[r²SCAN] Rh in Fm-3m, #225, unsupported (111) film with a thickness of 1.1 nm, made, slab of 5 atomic layers, ordered F adlayer (8 atoms/nm²) on the top surface: Fermi-level DOS normalized per conductor atom = 1.36 states/(eV atom)
[PBE0-D3(BJ)//ωB97X-D3(BJ)] the gas-phase ligand exchange MoO2Br2 + SiH(CH3)3 → MoH(O)2Br + SiBr(CH3)3 (remark: not checked against measurements): enthalpy of reaction at 298 K = 24.9 kJ/mol
[RPBE//r²SCAN+rVV10] hydroxylated α-Al2O3(0001) (15.3 nm⁻² bridging OH) with 0.7 nm⁻² adsorbed HCl, removal of one surface atom as H2O(g), 1.37 nm² surface cell (remark: not checked against measurements; an upper bound): E_removal (easiest site found, any ligands from the surface) = 0.89 eV
[LAK on r²SCAN geometries] amorphous InZnO_x (In/Zn = 1/1), O atom (neighbours Zn at 1.96 Å (which has 4 O), Zn at 1.98 Å (4 O), In at 2.17 Å (5 O), In at 2.35 Å (6 O); 2.43 Å from the defect) at interstitial H (charge -1; as H on metal; nearest metals Zn at 1.6 Å, In at 1.9 Å, Zn at 2.4 Å, Zn at 2.7 Å and In at 2.8 Å) (remark: such values missed their lab check; a learned potential made the glass; usually not the lowest form at this charge): oxygen-17 quadrupolar coupling C_Q = 2.84 MHz, asymmetry parameter η of the electric field gradient tensor = 0.63
[r²SCAN ΔSCF on r²SCAN+rVV10 geometries] pristine Ru(0001), N atom (in C4H12N2Ti; bonded to 2 C and Ti, and to Ru of the surface) of the adsorbed product of the step Ti(NMe2)3* → Ti(NMe2)2* + NMe2* (earlier: Ti(NMe2)4 dissociates at its bond to NMe2), at a coverage of 0.99/nm² (remark: not checked against measurements; the product may have lower forms): N 1s BE shift vs. N bonded to 2 C and Ti in Ti(NMe2)4(g) (adsorbate-free surface WF added) = 0.56 eV, initial-state part of the N 1s shift (relative to N bonded to 2 C and Ti in gaseous Ti(NMe2)4, after adding the adsorbate-free surface's work function) = 2.72 eV, final-state (screening) part of the N 1s shift (relative to N bonded to 2 C and Ti in gaseous Ti(NMe2)4, after adding the adsorbate-free surface's work function) = -2.16 eV
[scalar-relativistic MP2] nitrogen–xenon neutral-atom pair in isolation, collision: head-on, energy: CM frame, electronic state: lowest found (remark: not checked against measurements): r_min(E = 1000 eV) = 0.4604 Å, r_min(E = 3000 eV) = 0.294 Å
[r²SCAN] non-crystalline InGaZnO4, Ga atom (bonded to 5 O; 3.94 Å from the defect) at an O vacancy holding one H (charge +1; as H on metal; the missing O was bonded to 1 Ga and 2 Zn; nearest metals Zn at 1.8 Å, Zn at 2.6 Å, Ga at 3.5 Å, Zn at 3.6 Å and Zn at 3.6 Å) (remark: such values missed their lab check; a learned potential made the glass; includes a lasting rearrangement of the glass): ⁷¹Ga quadrupole coupling C_Q (eQV_zz/h) = 13.9 MHz, asymmetry parameter η of the electric field gradient tensor = 0.87
[r²SCAN] diamond cubic Si in Fd-3m, #227, interstitial Fe atom (Fe_i), lowest-energy structure taken separately for each charge: relaxation volume of the defect with charge 0 = 0.2 Å^3, dE_f/dε for biaxial strain in the (001) plane, tension positive, q = 0 = -2 meV/%, strain derivative of the defect formation energy under uniaxial tension along [110], charge state 0 = -1 meV/%